Calculations on ordered Mg₁.₅Hg₀.₅Ag (P4/mmm, no. 123) with DFT-LDA (remark: doubtful: it includes the strain energy of another functional's geometry) yield an E_f of -0.28 eV atom⁻¹.
With GGA-PBEsol, we obtain for ZrTi₄Co (P4/mmm, no. 123) an E_f of -0.13 eV atom⁻¹.
Calculations on ordered InTe₀.₅Se₀.₅ (P6̄m2, no. 187) with rSCAN (remark: doubtful: it includes the strain energy of another functional's geometry) yield an E_f of -0.55 eV atom⁻¹.
With PET-OMat-S (machine-learned potential), we obtain for Sn₃S₂Se₂Te₂ (P3m1, no. 156) (P3m1 order with 0% unlike pairs) (remark: doubtful: it includes the strain energy of another functional's geometry) an E_f of -0.22 eV atom⁻¹.